Simulation summary

| compound | space group | method | heat of formation [eV/atom] |
|---|---|---|---|
| NdO(NO3) | Pcca | r2SCAN+rVV10 | -1.85 |
| K2CuSi4O10 | P2_1/m | r2SCAN+U | -2.71 |